monoclinic HfO2, Al_Hf-Al_Hf associate, spin-polarized, total moment 2 μB at charge state +2 and 1 μB at charge state +1
functional: DD-r²SCAN
remark: the same atoms are lower as another defect; the host also self-traps holes; such values missed their lab check
vertical photoionization energy for hole emission from charge state +2: 2.44 eV